Computed values

With PET-OMAD-S (machine-learned potential), we obtain for La5Ag4Sn [P4/mmm] (remark: doubtful: it relaxed to a cell whose proportions differ from the given one's by over 8%) an incompressibility of 54 GPa.
Calculations on Mn7 Ru1 [Im-3m, No. 229] with MACE-MPA-0 (machine-learned potential) yield an incompressibility of 86 GPa.
With DFT-PBEsol, we obtain for TiAgPtAl [I-4m2] an incompressibility of 170 GPa.
With DFT-PBEsol, we obtain for Ir5 Sn2 [P4/mmm, No. 123] an incompressibility of 214 GPa.
Calculations on Ba5 O1 S1 Sb2 [P4/mmm, No. 123] with DFT-PBEsol yield an incompressibility of 39 GPa.
Calculations on Au1 Cu1 P2 Sr2 [P-6m2, No. 187] (with the lattice vectors of Sr2NiCuP2) with DFT-PBEsol yield an incompressibility of 112 GPa.
Calculations on AgAlSiO4 [I-4] with SevenNet-0+D3(BJ) (machine-learned potential) yield an incompressibility of 77 GPa.
Calculations on TaIr2Co [Ama2] with DFT-HSE06 yield an incompressibility of 332 GPa.